Computed values

r2SCAN+rVV10 run on Ba2S2Se2Si (P21/m) finished: elastic constant C46 = -2.0 GPa
HSE run on AuFeO6Sr2 (C2/m) finished: calculated smallest direct gap = 2.20 eV, calculated band gap including spin-orbit coupling = 2.07 eV
r2SCAN shifted to the HSE06 gap run on In2NpO8Sb (Cmmm) finished: long-wavelength refractive index = 2.00, ε_inf = 4.01, index of refraction at 589 nm = 2.05, birefringence in the long-wavelength limit = 0.196, birefringence at a wavelength of 589 nm = 0.221, Abbe value = 29
r²SCAN run on RhSnSr (C2/m) finished: absorptive part of the interband relative permittivity at 0.5 eV = 33, absorptive part of the interband relative permittivity at 0.75 eV = 26, absorptive part of the interband relative permittivity at 1 eV = 22, absorptive part of the interband relative permittivity at 1.25 eV = 22, absorptive part of the interband relative permittivity at 1.5 eV = 19, absorptive part of the interband relative permittivity at 2 eV = 16